We ran DFT (PBE) on Ti2SbTe2 (space group R-3m, #166) and found that its mass density is 6.04 g/cc, its energy relative to competing phases is 91 meV/atom, its E_coh is 4.17 eV per atom and its electronic DOS g(EF) is 0.63 per eV per atom.
When Li13Cu2N5 (space group P6/mmm, #191) is calculated with r2SCAN meta-GGA, the mass density is 2.21 g/cc, the energy relative to competing phases is 7 meV/atom and the E_coh is 3.04 eV per atom.
We ran r²SCAN+rVV10 on BaGeBr4 (space group P2_1, #4) and found that its mass density is 4.56 g/cc, its energy relative to competing phases is 17 meV/atom and its E_coh is 3.58 eV per atom.
When KMnO2 (space group Pmmn) is calculated with r²SCAN+rVV10, the mass density is 4.06 g/cc, the energy relative to competing phases is 10 meV/atom and the E_coh is 4.55 eV per atom.
When NaPdBr3 (space group R-3, #148) is calculated with r²SCAN+rVV10, the mass density is 4.67 g/cc, the energy relative to competing phases is 92 meV/atom and the E_coh is 2.87 eV per atom.
When MgTi2O4 (space group R3m, #160) is calculated with r2SCAN meta-GGA, the mass density is 4.01 g/cc, the energy relative to competing phases is 20 meV/atom, the E_coh is 6.30 eV per atom and the electronic DOS g(EF) is 0.33 per eV per atom. In the lab, MgTi2O4 (spinel, Fd-3m) shows a density of 4.05 g/cm³ (pycnometry).
When NaCuF4 (space group C2/m) is calculated with r2SCAN meta-GGA, the mass density is 3.59 g/cc and the E_coh is 3.52 eV per atom.
When B2 PtAl (space group Pm-3m, #221) (spin-unpolarized) is calculated with DFT (PBE), the mass density is 12.49 g/cc, the E_coh is 5.41 eV per atom and the electronic DOS g(EF) is 0.33 per eV per atom. In the lab, PtAl (P213) shows a density of 12.8 g/cm³ (X-ray).
We ran r2SCAN meta-GGA on Li2CrO3 (space group C2/c, #15) and found that its mass density is 3.89 g/cc, its energy relative to competing phases is 45 meV/atom, its E_coh is 4.76 eV per atom and its electronic DOS g(EF) is 0.39 per eV per atom.
When copper dinitrate (Cu(NO3)2) (space group C2/c, #15) is calculated with r2SCAN meta-GGA, the mass density is 2.34 g/cc, the energy relative to competing phases is 30 meV/atom and the E_coh is 3.73 eV per atom.
When MgMnAl (space group Imma, #74) is calculated with r2SCAN meta-GGA, the mass density is 3.43 g/cc, the E_coh is 2.96 eV per atom and the electronic DOS g(EF) is 0.581 per eV per atom.
We ran r2SCAN meta-GGA on Nb(BF4)F4 (space group Pmmn) and found that its mass density is 3.13 g/cc and its E_coh is 5.14 eV per atom.
We ran r2SCAN meta-GGA on MoOsH (space group Pmma, #51) and found that its mass density is 15.25 g/cc, its energy relative to competing phases is 28 meV/atom, its E_coh is 5.36 eV per atom and its electronic DOS g(EF) is 0.461 per eV per atom.
When CsCu2Se2 (space group C2/m, #12) is calculated with r²SCAN+rVV10, the mass density is 5.88 g/cc, the energy relative to competing phases is 24 meV/atom, the E_coh is 3.53 eV per atom and the electronic DOS g(EF) is 0.57 per eV per atom.
When lithium orthoantimonate (Li3SbO4) (space group Cmmm, #65) is calculated with r2SCAN meta-GGA, the mass density is 4.57 g/cc, the energy relative to competing phases is 58 meV/atom and the E_coh is 4.29 eV per atom.
We ran DFT (PBE) on TlMnF4 (space group C2/c, #15) and found that its mass density is 5.59 g/cc, its energy relative to competing phases is -31 meV/atom and its E_coh is 4.04 eV per atom.
We ran r²SCAN+rVV10 on CsCdSb (space group P6_3/mmc, #194) and found that its mass density is 5.12 g/cc and its E_coh is 2.15 eV per atom.
We ran r2SCAN meta-GGA on Ca2Pd3Be (space group R-3m, #166) and found that its mass density is 6.46 g/cc, its energy relative to competing phases is 1 meV/atom, its E_coh is 4.01 eV per atom and its electronic DOS g(EF) is 0.30 per eV per atom.
We ran r2SCAN meta-GGA on LiNd2HO3 (space group Immm, #71) and found that its mass density is 7.03 g/cc and its energy relative to competing phases is -14 meV/atom.
When Al3BC (space group P6_3/mmc, #194) is calculated with r2SCAN meta-GGA, the mass density is 2.85 g/cc, the energy relative to competing phases is 7 meV/atom and the E_coh is 5.11 eV per atom.
We ran r2SCAN meta-GGA on Na2NiRh3B4 (space group C222, #21) and found that its mass density is 5.66 g/cc, its E_coh is 5.05 eV per atom and its electronic DOS g(EF) is 0.169 per eV per atom.
When RbMn4As3 (space group R3m) is calculated with r²SCAN+rVV10, the mass density is 4.84 g/cc and the E_coh is 3.47 eV per atom.
We ran DFT (PBE) on potassium auride (KAu) (space group Cmcm, #63) and found that its mass density is 5.77 g/cc, its energy relative to competing phases is -21 meV/atom and its E_coh is 2.27 eV per atom.
When Bi4OSe2 (space group R-3m, #166) is calculated with r²SCAN+rVV10, the mass density is 8.78 g/cc, the energy relative to competing phases is 172 meV/atom, the E_coh is 3.02 eV per atom and the electronic DOS g(EF) is 0.17 per eV per atom.
We ran r2SCAN meta-GGA on ScCr2Al4 (space group I4/mmm, #139) and found that its mass density is 3.80 g/cc, its energy relative to competing phases is 65 meV/atom, its E_coh is 3.92 eV per atom and its electronic DOS g(EF) is 0.43 per eV per atom.
We ran DFT (PBE) on Gd3BO6 (space group Cmc2_1, #36) and found that its mass density is 7.39 g/cc, its energy relative to competing phases is 78 meV/atom and its E_coh is 6.79 eV per atom.
We ran r²SCAN+rVV10 on Y2CBr2 (space group R-3m, #166) and found that its mass density is 4.92 g/cc, its energy relative to competing phases is -32 meV/atom and its E_coh is 5.43 eV per atom.
We ran r²SCAN+U on K2CoVO5 (space group P21) and found that its mass density is 2.75 g/cc and its energy relative to competing phases is 74 meV/atom.
We ran r2SCAN meta-GGA on TlOs2O4(PO4) (space group C2, #5) and found that its mass density is 7.54 g/cc and its E_coh is 5.16 eV per atom.
We ran r2SCAN meta-GGA on Zr5Sn3Ge (space group P6_3/mcm, #193) and found that its mass density is 7.60 g/cc, its energy relative to competing phases is -59 meV/atom, its E_coh is 5.46 eV per atom and its electronic DOS g(EF) is 0.50 per eV per atom.
We ran r2SCAN meta-GGA on MoIr3 (space group Pm-3m, #221) and found that its mass density is 19.36 g/cc, its energy relative to competing phases is 71 meV/atom, its E_coh is 7.04 eV per atom and its electronic DOS g(EF) is 0.65 per eV per atom.
We ran r2SCAN meta-GGA on LiAlSeBr2 (space group C222, #21) and found that its mass density is 3.14 g/cc, its energy relative to competing phases is 9 meV/atom and its E_coh is 3.45 eV per atom.